First-principles data

La5Ag4Cu [P4/mmm]
functional: DFT-PBEsol
calculated band gap: 0.00 eV

Sr3LaPd4As4 [C2/m]
functional: DFT-PBEsol
K0: 79 GPa

Ga2Al3 [R-3m], (10-11) surface, 5.0 Å film
functional: vdW-DF-C09
remark: doubtful
average DOS within approximately ±0.2 eV of the Fermi level: 0.358 states/eV per atom

NaBiHf2O6 [C2/m], vanadium incorporated on the Hf sublattice, 1 in every 6 substituted
functional: HISS
calculated largest energy gap near the Fermi level: 4.571 eV
calculated ε(lowest unoccupied) − ε(highest occupied): 4.571 eV
net magnetic moment of the simulation cell (spin only): 1 μ_B

Ba2AgIn3Sn4 [C222], Al incorporated on the Sn sublattice (Al_{Sn}) (site 1 of 3), 1 in every 12 substituted
functional: DFT (r2SCAN)
average DOS within approximately ±0.4 eV of the Fermi level: 0.299 states/eV per atom

vacancy-ordered double perovskite cesium tellurium bromide
functional: hybrid DFT (HSE06)
calculated direct gap Eg,dir: 3.024 eV

Sr2SiO4 [Fddd], Sn substituting for Si, 1 in 6
functional: OFR2
remark: doubtful: it includes the strain energy of another functional's geometry
substitution energy: 4.79 eV

NaTaN2 [I-42d], (110) surface, 11.3 Å film
functional: TASK
ionization energy: 3.55 eV